Calculations on P63/mmc Ti(10-10) on Pna21 BeSiN2(100) with r2SCAN+rVV10 with HSE06 band edges (remark: this method failed a lab check: a barrier's change between two metals on one substrate) yield a Schottky barrier Φn of 2.20 eV and a Schottky barrier Φp of 4.30 eV.